## SiS2 in No. 182
HSE06 results
computed VBM–CBM gap: 2.5 eV

## C4H12F4O2Se2Sn2 in P-1, at 2 GPa
PBEsol+D3(BJ) results
harmonic average of the effective mass of holes over crystal directions: 1.926 m_0

## Ir2SnB2 in No. 139
LDA results
remark: doubtful: it includes the strain energy of another functional's geometry
E_form: -0.1 eV atom⁻¹

## AgMnZnAsTe4 in No. 82
PET-OMat-S (machine-learned potential) results
cell volume per atom: 32 Å^3/atom

## C4O2Se4 in No. 14, +1.5% equibiaxial strain in (010)
DD-RSH-CAM results
computed lowest direct bandgap: 4.787 eV

## V6RuCo in No. 200
SevenNet-l3i5 (machine-learned potential) results
cell volume per atom: 13 Å^3/atom

## WPt4 in No. 87
HSE06 results
electronic density of states near the Fermi level (within about 0.2 eV): 0.586 states/eV per atom

## Mg4ZnCdO6 in No. 5
r²SCAN results
electron effective mass m*: 0.31 m_0

## ordered Hf0.5Ti0.5Si0.5Ge0.5 in No. 11, +0.8% equibiaxial strain in (001)
r²SCAN results
length of lattice vector a: 5.221 Å
b lattice parameter: 3.723 Å
length of lattice vector c: 7.302 Å
mass density: 8.184 g/cm3
average nearest-neighbor distance: 2.579 Å
min. Si–1NN distance: 2.413 Å

## Pd9NiAg2 in No. 123
PBEsol results
electronic density of states near the Fermi level (within about 0.4 eV): 1.266 states/eV per atom
spin polarization near the Fermi level: -20.77 %
largest atomic spin magnetic moment: 0.815 μ_B

## B6NP4As in No. 156, under 5 GPa pressure
r²SCAN0 results
computed VBM–CBM gap: 1.9 eV

## KCrF6 in No. 148, moments aligned ↑↑↓
PBEsol results
average nearest-neighbor distance: 1.905 Å

## ordered PbZr0.5Ti0.5O3 in No. 99
r²SCAN results
cell volume per atom: 14 Å^3/atom

## AgSi2Sb2As in Cc
PET-OMat-S (machine-learned potential) results
lowest zone-center optical phonon frequency (negative if imaginary): 29.81 cm^-1

## LuNi4Ga2Al in No. 166, +0.5% equibiaxial strain in (10-10)
MACE-MPA-0 (machine-learned potential) results
strain energy per atom: 0.228 meV atom⁻¹
mean in-plane stress σ_∥ (positive = tensile): 0.540 GPa

## CaLaCd in No. 107
SevenNet-l3i5 (machine-learned potential) results
remark: doubtful: it relaxed to a cell whose proportions differ from the given one's by over 8%; without LO-TO splitting
maximum zone-center phonon frequency (no LO-TO splitting): 136 cm^-1